HSE06 predicts that Rb₄KTlCd₂Ga₂Se₈ in #4 has a ΔH_f of -1.02 eV/atom.

r2SCAN with the gap of HSE06, with independent particles gives LiBa₂SrGaP₂H₂S in #25 (gap: HSE06, wavelength: 248, period: 100, width: 30, height: 150) a film refractive index at 248 nm of 2.66 and a film extinction coefficient at 248 nm of 1.78.